formula & system & theory & remark & result \\
\hline
a-Ga-Zn-O (cation ratio Ga:Zn = 1:1) & O atom (bonded to 1 Ga and 2 Zn; 3.78 Å from the defect) at an O vacancy (charge +2; the missing O was bonded to 3 Ga; nearest metals Ga at 1.8 Å, Ga at 2.2 Å, Ga at 2.5 Å, Zn at 2.9 Å and Zn at 3.8 Å) & LAK on r2SCAN geometries & such values missed their lab check; a learned potential made the glass; includes a lasting rearrangement of the glass & electric quadrupole coupling constant C_Q of the O-17 nucleus 5.43 MHz \\
a-Ga-Zn-O (cation ratio Ga:Zn = 5:1) & O atom (neighbours Ga at 1.83 Å (which has 4 O), Ga at 1.92 Å (4 O), Zn at 1.98 Å (4 O); 2.48 Å from the defect) at an O vacancy holding one H (charge +1; as H on metal; the missing O was bonded to 3 Ga; nearest metals Ga at 1.8 Å, Ga at 2.3 Å, Ga at 3.1 Å, Zn at 3.1 Å and Ga at 3.5 Å) & r2SCAN & such values missed their lab check; a learned potential made the glass & electric quadrupole coupling constant C_Q of the O-17 nucleus 6.14 MHz; quadrupolar asymmetry parameter η$_Q$ 0.54 \\
amorphous indium gallium zinc oxide with an atomic ratio of In:Ga:Zn = 2:1:2 & O atom (bonded to 1 In, 1 Ga and 1 Zn; to 1 In, 1 Ga and 2 Zn without the defect; 2.84 Å from the defect) at an O vacancy (charge +2; the missing O was bonded to 1 In, 1 Ga and 1 Zn; nearest metals Zn at 2.7 Å, Zn at 2.7 Å, Ga at 2.8 Å, In at 3.1 Å and Ga at 3.6 Å) & LAK on r2SCAN geometries & such values missed their lab check; a learned potential made the glass; includes a lasting rearrangement of the glass; the sign means little, as η is near 1 & electric quadrupole coupling constant C_Q of the O-17 nucleus -4.38 MHz \\
amorphous indium gallium zinc oxide with an atomic ratio of In:Ga:Zn = 5:1:6 & O atom (bonded to 4 In at 2.16 to 2.26 Å), defect-free, quenched sample 6 & r2SCAN with semicore states & such values missed their lab check; a learned potential made the glass & electric quadrupole coupling constant C_Q of the O-17 nucleus 1.80 MHz \\
a-In-Ga-O (cation ratio In:Ga = 2:1) & O atom (bonded to 2 In and 1 Ga; 3.76 Å from the defect) at interstitial H (charge -1; as H on metal; nearest metals Ga at 1.6 Å, In at 2.3 Å, In at 2.9 Å, In at 3.5 Å and In at 3.6 Å) & LAK on r2SCAN geometries & such values missed their lab check; a learned potential made the glass; usually not the lowest form at this charge; includes a lasting rearrangement of the glass & electric quadrupole coupling constant C_Q of the O-17 nucleus 5.15 MHz \\
amorphous indium gallium zinc oxide with an atomic ratio of In:Ga:Zn = 1:2:1 & O atom (bonded to 2 In and 2 Ga; 3.96 Å from the defect) at interstitial H (charge +1; as a hydroxyl; nearest metals Ga at 2.4 Å, Zn at 2.6 Å, Ga at 2.7 Å, Ga at 3.3 Å and In at 3.4 Å) & HSE06 on r2SCAN geometries & such values missed their lab check; a learned potential made the glass & electric quadrupole coupling constant C_Q of the O-17 nucleus 2.93 MHz \\
a-Ga-Zn-O (cation ratio Ga:Zn = 1:2) & O atom (bonded to 1 Ga and 2 Zn; 3.27 Å from the defect) at an O vacancy holding one H (charge -1; as H on metal; the missing O was bonded to 4 Zn; nearest metals Zn at 1.7 Å, Zn at 2.0 Å, Zn at 2.3 Å, Zn at 2.7 Å and Zn at 3.3 Å) & LAK on r2SCAN geometries & such values missed their lab check; a learned potential made the glass; it may ionize in a larger cell; metals trap two of the electrons, and in HSE06 such forms are almost never as stable as charge +1; includes a lasting rearrangement of the glass & electric quadrupole coupling constant C_Q of the O-17 nucleus 5.05 MHz \\
a-In-Zn-O (cation ratio In:Zn = 1:3) & O atom (bonded to 1 In and 3 Zn; 2.64 Å from the defect) at an O vacancy holding two H (charge +2; as one H on metal and a hydroxyl; the missing O was bonded to 1 In and 3 Zn; nearest metals In at 1.9 Å, Zn at 2.2 Å, Zn at 2.2 Å, Zn at 2.3 Å and In at 3.3 Å) & LAK on r2SCAN geometries & such values missed their lab check; a learned potential made the glass & electric quadrupole coupling constant C_Q of the O-17 nucleus -1.66 MHz \\
Ga$_2$O$_3$ in the amorphous phase & O atom (bonded to 3 Ga; 1.64 Å from the defect) at an O vacancy (charge +2; the missing O was bonded to 3 Ga; nearest metals Ga at 1.6 Å, Ga at 2.1 Å, Ga at 2.2 Å, Ga at 3.1 Å and Ga at 3.3 Å) & LAK on r2SCAN geometries & such values missed their lab check; a learned potential made the glass; includes a lasting rearrangement of the glass & electric quadrupole coupling constant C_Q of the O-17 nucleus 4.07 MHz \\
a-In-Zn-O (cation ratio In:Zn = 5:1) & O atom (bonded to 4 In; 3.95 Å from the defect) at an O vacancy (charge +2; the missing O was bonded to 4 In; nearest metals In at 2.4 Å, In at 2.4 Å, In at 2.6 Å, In at 2.7 Å and In at 3.6 Å) & LAK on r2SCAN geometries & such values missed their lab check; a learned potential made the glass & electric quadrupole coupling constant C_Q of the O-17 nucleus 2.36 MHz \\
amorphous In-Ga oxide (In:Ga = 1:1) & O atom (bonded to 2 In and 1 Ga at 1.84 to 2.17 Å), defect-free, quenched sample 5 & LAK on r2SCAN geometries & such values missed their lab check; a learned potential made the glass & electric quadrupole coupling constant C_Q of the O-17 nucleus 5.77 MHz \\
amorphous indium gallium zinc oxide with an atomic ratio of In:Ga:Zn = 3:2:1 & O atom (bonded to 3 In and 1 Zn; 3.23 Å from the defect) at an O vacancy (charge 0; the missing O was bonded to 3 In; nearest metals In at 1.7 Å, In at 2.0 Å, In at 2.3 Å, Ga at 3.0 Å and Ga at 3.5 Å) & LAK on r2SCAN geometries & such values missed their lab check; a learned potential made the glass & electric quadrupole coupling constant C_Q of the O-17 nucleus 1.36 MHz \\
a-In-Zn-O (cation ratio In:Zn = 1:5) & O atom (bonded to 2 In and 3 Zn at 2.04 to 2.52 Å), defect-free, quenched sample 5 & LAK on r2SCAN geometries & such values missed their lab check; a learned potential made the glass & electric quadrupole coupling constant C_Q of the O-17 nucleus -0.97 MHz \\
a-In-Zn-O (cation ratio In:Zn = 1:1) & O atom (bonded to 1 In and 3 Zn; 3.87 Å from the defect) at interstitial H (charge +1; as a hydroxyl; nearest metals Zn at 2.3 Å, Zn at 2.3 Å, Zn at 2.6 Å, Zn at 2.9 Å and In at 3.0 Å) & LAK on r2SCAN geometries & such values missed their lab check; a learned potential made the glass & electric quadrupole coupling constant C_Q of the O-17 nucleus -2.50 MHz \\
a-In-Zn-O (cation ratio In:Zn = 2:1) & O atom (bonded to 4 In; 3.54 Å from the defect) at an O vacancy (charge +2; the missing O was bonded to 2 In and 2 Zn; nearest metals Zn at 2.1 Å, In at 2.4 Å, Zn at 2.5 Å, In at 2.7 Å and In at 3.2 Å) & HSE06 on r2SCAN geometries & such values missed their lab check; a learned potential made the glass; the sign means little, as η is near 1 & electric quadrupole coupling constant C_Q of the O-17 nucleus -2.32 MHz \\
amorphous indium gallium zinc oxide with an atomic ratio of In:Ga:Zn = 3:1:2 & O atom (bonded to 1 In, 1 Ga and 1 Zn; 2.48 Å from the defect) at interstitial H (charge +1; as a hydroxyl; nearest metals Zn at 2.3 Å, Zn at 2.5 Å, Zn at 2.8 Å, Ga at 3.1 Å and Zn at 3.1 Å) & r2SCAN & such values missed their lab check; a learned potential made the glass & electric quadrupole coupling constant C_Q of the O-17 nucleus 4.89 MHz; quadrupolar asymmetry parameter η$_Q$ 0.18 \\
a-In-Ga-O (cation ratio In:Ga = 1:2) & O atom (of a hydroxyl; neighbours Ga at 1.81 Å (which has 4 O), Ga at 2.06 Å (4 O); H at 0.981 Å; 0.98 Å from the defect) at interstitial H (charge -1; as a hydroxyl; nearest metals Ga at 2.4 Å, Ga at 2.5 Å, Ga at 2.7 Å, Ga at 2.8 Å and In at 3.2 Å) & HSE06 on r2SCAN geometries & such values missed their lab check; a learned potential made the glass; it may ionize in a larger cell; metals trap two of the electrons, and in HSE06 such forms are almost never as stable as charge +1 & electric quadrupole coupling constant C_Q of the O-17 nucleus 7.10 MHz; quadrupolar asymmetry parameter η$_Q$ 0.73 \\
amorphous In-Zn oxide (In:Zn = 1:2) & O atom (bonded to 2 In and 1 Zn; 3.85 Å from the defect) at an O vacancy holding one H (charge +1; as H on metal; the missing O was bonded to 1 In and 3 Zn; nearest metals Zn at 1.7 Å, In at 1.9 Å, Zn at 2.2 Å, Zn at 2.7 Å and In at 3.3 Å) & r2SCAN & such values missed their lab check; a learned potential made the glass & electric quadrupole coupling constant C_Q of the O-17 nucleus 4.67 MHz; quadrupolar asymmetry parameter η$_Q$ 0.46 \\
a-Ga-Zn-O (cation ratio Ga:Zn = 1:5) & O atom (bonded to 2 Ga and 1 Zn at 1.86 to 2.06 Å), defect-free, quenched sample 7 & LAK on r2SCAN geometries & such values missed their lab check; a learned potential made the glass & electric quadrupole coupling constant C_Q of the O-17 nucleus 4.36 MHz \\
a-Ga-Zn-O (cation ratio Ga:Zn = 2:1) & O atom (bonded to 3 Ga; 3.40 Å from the defect) at an O vacancy holding two H (charge 0; as two H on metals; the missing O was bonded to 2 Ga and 2 Zn; nearest metals Zn at 1.7 Å, Ga at 2.0 Å, Ga at 2.2 Å, Zn at 2.4 Å and Zn at 3.5 Å) & LAK on r2SCAN geometries & such values missed their lab check; a learned potential made the glass & electric quadrupole coupling constant C_Q of the O-17 nucleus 6.84 MHz \\
amorphous indium gallium zinc oxide with an atomic ratio of In:Ga:Zn = 10:1:1 & O atom (bonded to 2 In and 1 Zn; 2.78 Å from the defect) at an O vacancy holding two H (charge 0; as two H on metals; the missing O was bonded to 2 Ga and 1 Zn; nearest metals Ga at 1.6 Å, Ga at 2.1 Å, Zn at 2.1 Å, Ga at 3.2 Å and In at 3.5 Å) & LAK on r2SCAN geometries & such values missed their lab check; a learned potential made the glass; includes a lasting rearrangement of the glass & electric quadrupole coupling constant C_Q of the O-17 nucleus 2.42 MHz \\
a-In-Ga-O (cation ratio In:Ga = 3:1) & O atom (bonded to 4 In; 3.11 Å from the defect) at an O vacancy (charge 0; the missing O was bonded to 4 In; nearest metals In at 1.7 Å, In at 2.2 Å, In at 2.4 Å, In at 2.8 Å and In at 3.3 Å) & r2SCAN & such values missed their lab check; a learned potential made the glass; it may ionize in a larger cell & electric quadrupole coupling constant C_Q of the O-17 nucleus 3.72 MHz; quadrupolar asymmetry parameter η$_Q$ 0.77 \\
a-In-Ga-O (cation ratio In:Ga = 1:5) & O atom (bonded to 2 In and 2 Ga; 3.32 Å from the defect) at an O vacancy (charge +2; the missing O was bonded to 1 In and 2 Ga; nearest metals Ga at 2.5 Å, In at 2.7 Å, In at 3.4 Å, Ga at 3.6 Å and Ga at 3.7 Å) & LAK on r2SCAN geometries & such values missed their lab check; a learned potential made the glass; includes a lasting rearrangement of the glass & electric quadrupole coupling constant C_Q of the O-17 nucleus 2.57 MHz \\
amorphous indium gallium zinc oxide with an atomic ratio of In:Ga:Zn = 3:1:1 & O atom (bonded to 3 In and 1 Zn; 3.87 Å from the defect) at interstitial H (charge +1; as a hydroxyl; nearest metals In at 2.6 Å, In at 2.6 Å, In at 2.6 Å, Ga at 2.7 Å and In at 2.8 Å) & LAK on r2SCAN geometries & such values missed their lab check; a learned potential made the glass; includes a lasting rearrangement of the glass & electric quadrupole coupling constant C_Q of the O-17 nucleus 2.80 MHz \\